r2SCAN's bands fitted to HSE06's (with spin-orbit coupling) gives Cu2BaSiTe4 (#9) (temperature: 600, bands: hse06, carriers: holes, doping: 19) a band gap of the bands used, in HSE06 with spin-orbit coupling of 0.93 eV. r2SCAN's bands fitted to HSE06's (with spin-orbit coupling) predicts that WCu4O5 (#82) (temperature: 600, bands: hse06, carriers: holes, doping: 19) has a band gap of the bands used, in HSE06 with spin-orbit coupling of 1.85 eV. r2SCAN's bands fitted to HSE06's (with spin-orbit coupling) gives MoLiO2 (#216) a band gap of the bands used, in HSE06 with spin-orbit coupling of 2.76 eV. r2SCAN's bands fitted to HSE06's (with spin-orbit coupling) predicts that Cu2AgSnP7 (P-1) has a band gap of the bands used, in HSE06 with spin-orbit coupling of 1.09 eV.